formula	space group	system	theory	remark	ω_max(Γ) [cm-1]
ScCu4Zn	F-43m	-	PBEsol	without LO-TO splitting	348
Ti₃InN	#221	-	PBEsol	without LO-TO splitting	604
AlW4	I4/m	-	PBEsol	without LO-TO splitting	315
Hf₂ZnN	#166	(0001) plane strained biaxially by +1.2%	PET-OMat-S (machine-learned potential)	without LO-TO splitting	508
Mn₃Co₄Ge	#139	(100) plane strained biaxially by +0.8%	r²SCAN	without LO-TO splitting	303
SrLaAgIn	#216	-	PBEsol	without LO-TO splitting	124
Ca2SeF2	I4/mmm	-	PBEsol	without LO-TO splitting	362
Y₃AsTe₂	#164	+1.5% biaxial (0001) strain at constant perpendicular cell length	r²SCAN	without LO-TO splitting	197
MgCuZn2	I4/mmm	-	BEEF-vdW	without LO-TO splitting	271
In2AlAsSb2	P3m1	-	PBEsol	without LO-TO splitting	341
CaPdO3	P6322	-	r²SCAN	without LO-TO splitting	617
RuGe₂	#12	at a pressure of 5 GPa	r²SCAN	without LO-TO splitting	347
ZrTa₂C	#65	(001) plane strained biaxially by +1%	PBEsol	without LO-TO splitting	747
Sc₃Cu₂Zn	#123	-	PBEsol	without LO-TO splitting	237
Ti₃Ir₂NiAl₃	#189	(0001) plane strained biaxially by +1.5%	PBEsol	without LO-TO splitting	359
CsAgBr₂	#166	-	PET-OMAD-S (machine-learned potential)	without LO-TO splitting	120
V₂IrC	#160	-	HSE06	without LO-TO splitting	756
RbCsPb₂As₂	#12	-	PBEsol	doubtful: it relaxed to a cell whose proportions differ from the given one's by over 8%; without LO-TO splitting	174
Nb₄Ni	#69	at a pressure of 12 GPa	r²SCAN	without LO-TO splitting	274
Zn₄S₂SeTe	#121	-	PET-MAD-S 1.6 (machine-learned potential)	without LO-TO splitting	289
LaSH	#194	-	PET-OMat-S (machine-learned potential)	without LO-TO splitting	1039
TiAl3-type Pd₃In	-	at a pressure of 5 GPa	r²SCAN	without LO-TO splitting	214
ZrTiS₄Br₄	#5	-	rev-vdW-DF2	without LO-TO splitting	544
TaNb2Au6	R-3m	at 2 GPa	PET-MAD-S 1.6 (machine-learned potential)	without LO-TO splitting	192